First-principles data

Ni2CuIn (Pmmn, orthorhombic)
functional: PET-OMat-S (machine-learned potential)
incompressibility: 139 GPa

Cu2CdSiS3Te (Cm, monoclinic)
functional: PET-MAD-S 1.6 (machine-learned potential)
incompressibility: 68 GPa

RuCo3Ni2 (Amm2, orthorhombic)
functional: PET-OMat-S (machine-learned potential)
incompressibility: 181 GPa

BaSnCl4 (P4/mmm, tetragonal)
functional: HSE06
incompressibility: 36 GPa

cubic BaTiO3 (Pm-3m)
functional: GGA-PBEsol
incompressibility: 180 GPa
observed: bulk modulus = 200 GPa (cubic perovskite)

Ti4In2Sn5Ge (Cm, monoclinic)
functional: PET-OMat-S (machine-learned potential)
incompressibility: 82 GPa

FeCo2Pt3 (Cm, monoclinic)
functional: MACE-MPA-0 (machine-learned potential)
remark: doubtful
incompressibility: 212 GPa

ordered In0.2Sc0.8N (I4/m, tetragonal)
functional: GGA-PBEsol
incompressibility: 205 GPa

Nb8Co (I4/mmm, tetragonal)
functional: MACE-MPA-0 (machine-learned potential)
incompressibility: 189 GPa

CaGa (Pnma, orthorhombic)
functional: HSE06
incompressibility: 38 GPa

rutile-type WO2
functional: PET-MAD-S 1.6 (machine-learned potential)
incompressibility: 276 GPa

B2AsSb (R3m, rhombohedral)
functional: GGA-PBEsol
incompressibility: 119 GPa

Zn2Mg3S4Se (R3m, rhombohedral)
functional: SevenNet-0 (machine-learned potential)
incompressibility: 56 GPa

Nb3Ru4In (R-3m, rhombohedral)
functional: HSE06
incompressibility: 245 GPa

Cd2HgZnSeTe3 (Pmm2, orthorhombic)
functional: r²SCAN
incompressibility: 45 GPa

Sr6CTeCl6 (P4/mmm, tetragonal)
functional: r²SCAN
incompressibility: 33 GPa

Co2Ga2Sn (P-3m1, trigonal)
functional: PET-OMat-S (machine-learned potential)
incompressibility: 123 GPa

Ta2Ni12Si7 (P-3, trigonal)
functional: MACE-MPA-0 (machine-learned potential)
incompressibility: 181 GPa

WRh2 (I4/mmm)
functional: HSE06
incompressibility: 296 GPa

Hf6SnSi (Pm-3)
functional: r²SCAN
incompressibility: 119 GPa

TiMo3 (Fm-3m, cubic), at 5 GPa
functional: vdW-DF2
incompressibility: 214 GPa

LiAg3 (Pm-3m, cubic), on the lattice of PtAg3
functional: MACE-MPA-0 (machine-learned potential)
incompressibility: 64 GPa

Y4AuZn (P4/mmm, tetragonal)
functional: GGA-PBEsol
incompressibility: 56 GPa

WMoIr2Ni4 (Amm2, orthorhombic)
functional: PET-OMat-S (machine-learned potential)
incompressibility: 266 GPa